| Compound | Space group | Theory | Result | measured |
|---|---|---|---|---|
| SrFeRuO₆ | P312, No. 149 | r2SCAN+U shifted to the HSE06 gap | refractive index at 589 nm (across c) 3.14; refractive index at 589 nm (along c) 2.58 | - |
| GaS₂ | P1̄, No. 2 | r2SCAN+rVV10 shifted to the HSE06 gap | refractive index at 589 nm (at 39° from b) 2.36; refractive index at 589 nm (at 49° from a) 2.42; refractive index at 589 nm (at 31° from c) 2.60 | - |
| C4H3BrClN3 | P21/c | r2SCAN+rVV10 shifted to the HSE06 gap | refractive index at 589 nm (along b) 1.66; refractive index at 589 nm (at 20° from a) 1.85; refractive index at 589 nm (at 20° from c) 2.13 | - |
| Li₂FeO₃ | C2, No. 5 | r2SCAN+U shifted to the HSE06 gap | refractive index at 589 nm (at 4° from c) 2.96; refractive index at 589 nm (along b) 2.98; refractive index at 589 nm (nearly perpendicular to the bc plane) 3.02 | - |
| FrCoF6 | P-1 | r2SCAN+U shifted to the HSE06 gap | refractive index at 589 nm (at 39° from a) 1.88; refractive index at 589 nm (at 43° from c) 1.88; refractive index at 589 nm (at 24° from b) 1.91 | - |
| Tl₃AsS₄ fangite | - | r2SCAN+rVV10 shifted to the HSE06 gap | refractive index at 589 nm (along a) 2.96; refractive index at 589 nm (along b) 2.89; refractive index at 589 nm (along c) 2.94 | refractive index 2.63 (single crystal, at 1150 nm, light polarisation listed as parallel, [001] acoustic wave), refractive index 2.825 (at 633 nm, along c) |
| magnesium chromate | Cmcm, No. 63 | r2SCAN shifted to the HSE06 gap | refractive index at 589 nm (along a) 2.18; refractive index at 589 nm (along b) 2.16; refractive index at 589 nm (along c) 2.19 | - |
| C₁₆H₁₃ClO₃ | P1̄, No. 2 | r2SCAN+rVV10 shifted to the HSE06 gap | refractive index at 589 nm (at 39° from a) 1.64; refractive index at 589 nm (at 26° from b) 1.89; refractive index at 589 nm (at 56° from a) 2.00 | - |
| C₃H₁₀CdCl₂O₂S | Pna2₁, No. 33 | r2SCAN+rVV10 shifted to the HSE06 gap | refractive index at 589 nm (along a) 1.68; refractive index at 589 nm (along b) 1.67; refractive index at 589 nm (along c) 1.67 | - |
| Mg₂RuH₄ | Cmcm, No. 63 | r2SCAN shifted to the HSE06 gap | refractive index at 589 nm (along a) 2.41; refractive index at 589 nm (along b) 2.66; refractive index at 589 nm (along c) 2.74 | - |
| gallium(II) iodide | C2/m, No. 12 | r2SCAN+rVV10 shifted to the HSE06 gap | refractive index at 589 nm (along b) 2.25; refractive index at 589 nm (at 31° from c) 2.43; refractive index at 589 nm (at 40° from a) 2.47 | - |
| ReClF₃ | P1̄, No. 2 | r2SCAN+rVV10 shifted to the HSE06 gap | refractive index at 589 nm (at 29° from b) 1.90; refractive index at 589 nm (at 41° from a) 2.19; refractive index at 589 nm (at 49° from a) 2.52 | - |
| BaCoTaO5 | C2/c | r2SCAN+U shifted to the HSE06 gap | refractive index at 589 nm (at 25° from c) 2.10; refractive index at 589 nm (along b) 2.25; refractive index at 589 nm (at 46° from a) 2.27 | - |
| Ra₃In₂O₅Br₂ | I4/mmm, No. 139 | r2SCAN shifted to the HSE06 gap | refractive index at 589 nm (across c) 2.06; refractive index at 589 nm (along c) 2.03 | - |
| TbTm₃(PO₄)₄ | Cm, No. 8 | r2SCAN shifted to the HSE06 gap | refractive index at 589 nm (at 41° from c) 1.72; refractive index at 589 nm (along b) 1.72; refractive index at 589 nm (at 49° from a) 1.80 | - |
| alpha-manganese tetrafluoride | - | r2SCAN+U shifted to the HSE06 gap | refractive index at 589 nm (across c) 1.76; refractive index at 589 nm (along c) 1.75 | - |